DFT results

Within DFT-r2SCAN, boron arsenide (BAs) (space group F-43m) (under a constant hydrostatic pressure of 8 GPa, in tension along [100], other stresses relaxed, stress and strain counted from the hydrostatic state) is found to have a shortest B-As distance (among the unstrained crystal's neighbours, at the highest stress) of 2.24 Å and a longest B-As distance (among the unstrained crystal's neighbours, at the highest stress) of 2.24 Å.